Computed values

Formula & Symmetry & Case & Method & Remark & Formation energy [eV] \\
\hline
In6N5P & P3m1 & V_N[0] (site 3 of 5), 36-atom supercell, elemental reference states & DFT (PBEsol) & - & 0.97 \\
AsPTe3 & - & neutral Te-on-P antisite in a sheet, 30-atom cell, from the pure elements & revPBE+D3(BJ) & doubtful: it includes the strain energy of another functional's geometry & 0.45 \\
B1 PbS & - & V_Pb[0], 32-atom cell, Pb-rich growth conditions & BLYP & doubtful: it includes the strain energy of another functional's geometry & 1.67 \\
rhombohedral B13C2 & - & V_B[0] (next to 2 C), 30-atom cell, C-rich growth conditions & SevenNet-0 (machine-learned potential) & - & 1.05 \\
LiAsSe2 & C2/m & Li_i[0], 32-atom supercell, elemental reference states & DFT (PBEsol) & - & -1.03 \\
GeSiCSn & P3m1 & neutral Sn vacancy, 36-atom cell, from the pure elements & PET-MAD-S 1.6 (machine-learned potential) & - & 3.86 \\
D019 ZrNi3 & - & V_Zr[0], 24-atom cell, Ni-rich growth conditions & DFT (r2SCAN) & - & 3.48 \\
TiTa3Al2C2 & P3m1 & V_Ti[0], 32-atom supercell, elemental reference states & TPSS & doubtful: it includes the strain energy of another functional's geometry & 5.01 \\